compound	symmetry	theory	formation energy [eV per atom]
Bi2Pd5O8	P-4m2	r2SCAN+rVV10	-0.80